Calculated properties

Crystal, Symmetry, System, Method, Remark, Result
CMgTi2, "R-3m, no. 166", "(11-20)-oriented surface, 9.2 Å thick", TM, -, work function φ 3.38 eV
AgBaZn2, "R-3m, no. 166", -, MACE-MPA-0 (machine-learned potential), -, arithmetic mean of the Voigt and Reuss shear moduli 13.78 GPa; Young's modulus (Voigt–Reuss–Hill average) 36.42 GPa; C11 68.30 GPa; C12 31.33 GPa; C13 16.47 GPa; C33 49.51 GPa
BaO8Si2U, "Cmcm, no. 63", "neutral oxygen-site vacancy (site 3 of 5), pure-element reservoirs, 24-atom supercell", r²SCAN, doubtful: it includes the strain energy of another functional's geometry, E_f 3.37 eV
CaAgGe2, Pnma, "Y substituting for Ca, 1 in 8", GAM, doubtful: it includes the strain energy of another functional's geometry, energy of substitution -0.25 eV